First-principles data

Formula; System; Functional; Remark; Result
amorphous SiO₂ with 4.1 Si-CH₃ groups/nm²; "O atom (in CO2; bonded to C) of reacted CO2 (turned into C2H3O2 (with CH3 from the slab, on Si)), adsorbed at an areal density of 0.69/nm²"; r2SCAN ΔSCF on r2SCAN+rVV10 geometries; "not checked against measurements; one small patch, and a learned potential made the glass; other products may be lower"; "O 1s core-level shift with respect to C-bound O in gaseous CO₂ -4.49 eV; O 1s BE shift, initial-state part (reference: O bonded to C in gas-phase CO₂) -2.63 eV; O 1s core-level shift minus its initial-state part, relative to O bonded to C in gas-phase CO₂ -1.86 eV"
Ga₂O₃ with an amorphous structure; "O atom (neighbours Ga at 1.81 Å (which has 4 O), Ga at 1.92 Å (4 O), Ga at 1.94 Å (5 O); H at 2.26 Å; 2.26 Å from the defect) at an O vacancy holding one H (charge -1; as H on metal; the missing O was bonded to 3 Ga; nearest metals Ga at 1.3 Å, Ga at 1.8 Å, Ga at 2.5 Å, Ga at 3.0 Å and Ga at 3.1 Å)"; r2SCAN ΔSCF; "not checked against measurements; a learned potential made the glass; metals trap two of the electrons, and in HSE06 such forms are almost never as stable as charge +1; without the cell's charged background, about 0.2 eV higher per unit of positive charge"; ΔBE(O 1s) relative to the O mean in the defect-free film -0.47 eV
non-crystalline In-Zn oxide of metal composition In:Zn = 2:1; "O atom (neighbours In at 2.17 Å (which has 6 O), In at 2.20 Å (3 O), In at 2.23 Å (6 O), In at 2.34 Å (6 O); 3.5 Å from the defect) at an O vacancy (charge 0; the missing O was bonded to 3 In; nearest metals In at 1.7 Å, In at 1.8 Å, In at 2.8 Å, In at 3.3 Å and In at 3.7 Å)"; HSE06 ΔSCF on r2SCAN geometries; "not checked against measurements; a learned potential made the glass"; ΔBE(O 1s) relative to the O mean in the defect-free film -0.34 eV
monoclinic HfO₂(010) sandwiched between TiN(001) electrodes with an excess of 3.7 O atoms/nm²; "O atom (bonded to 2 Hf at 2.08 to 2.14 Å and 1 Ti at 2.08 Å; 2.5 Å from the defect's centre; 2.0 Å into the monoclinic HfO2(010) from the electrode's outer plane) at an O vacancy (2.0 Å into the monoclinic HfO2(010) from the electrode's outer plane) in a stack"; LAK ΔSCF on r2SCAN geometries; "atoms' shifts narrowly missed their lab check; one small model of the interface; a lower structure may be missing; the shift's zero is unsure by a few tenths of an eV"; O 1s core-level shift relative to the mean binding energy 3 to 5.5 Å from the metal in defect-free monoclinic HfO₂(010) -0.44 eV
low-density a-InGaZnO₄ (ρ = 4.75 g/cm³); "O atom (of a hydroxyl; neighbours In at 2.13 Å (which has 5 O), In at 2.14 Å (6 O); H at 0.965 Å; 0.96 Å from the defect) at interstitial H (charge +1; as a hydroxyl; nearest metals In at 2.6 Å, In at 2.7 Å, Zn at 3.0 Å, Zn at 3.6 Å and Zn at 3.8 Å)"; HSE06 ΔSCF on r2SCAN geometries; "a learned potential made the glass; without the cell's charged background, about 0.2 eV higher per unit of positive charge"; ΔBE(O 1s) relative to the O mean in the defect-free film 2.07 eV
In-Ga-Zn oxide (amorphous, 1:1:4 metal atomic ratio); "O atom (neighbours Zn at 1.91 Å (which has 4 O), Zn at 1.93 Å (4 O), Zn at 2.02 Å (3 O), Zn at 2.14 Å (3 O); 2.83 Å from the defect) at an O vacancy (charge 0; the missing O was bonded to 4 Zn; nearest metals Zn at 1.7 Å, Zn at 1.9 Å, Zn at 1.9 Å, Zn at 3.0 Å and In at 3.4 Å)"; HSE06 ΔSCF on r2SCAN geometries; "not checked against measurements; a learned potential made the glass"; ΔBE(O 1s) relative to the O mean in the defect-free film -0.54 eV
amorphous ZrO2 between TiN(001) electrodes with 5.2 more O per nm²; "O atom (bonded to 1 Ti at 1.77 Å and 1 Zr at 2.01 Å with an angle of 137°; 2.0 Å into the amorphous ZrO2 from the electrode's outer plane) in a stack"; PBEsol ΔSCF on r2SCAN geometries; "atoms' shifts narrowly missed their lab check; one small model of the interface; the shift's zero is unsure by a few tenths of an eV"; "oxygen 1s binding energy minus its average over the amorphous ZrO₂ region 3 to 5.5 Å away from the metal -0.32 eV; initial-state O 1s core-level BE shift (zero at the mean line 3–5.5 Å from the metal in amorphous ZrO₂) 0.11 eV; O 1s binding-energy shift due to final-state effects (reference: average line in amorphous ZrO₂, 3 to 5.5 Å from the metal) -0.43 eV"
non-crystalline In-Ga oxide of metal composition In:Ga = 1:5; "O atom (of a hydroxyl; neighbours Ga at 1.98 Å (which has 5 O), In at 2.29 Å (5 O), In at 2.57 Å (4 O); H at 0.976 Å; 0.98 Å from the defect) at interstitial H (charge -1; as a hydroxyl; nearest metals Ga at 2.6 Å, Ga at 2.6 Å, In at 2.8 Å, Ga at 3.1 Å and Ga at 3.1 Å)"; HSE06 ΔSCF on r2SCAN geometries; "a learned potential made the glass; metals trap two of the electrons, and in HSE06 such forms are almost never as stable as charge +1; without the cell's charged background, about 0.2 eV higher per unit of positive charge"; ΔBE(O 1s) relative to the O mean in the defect-free film 0.24 eV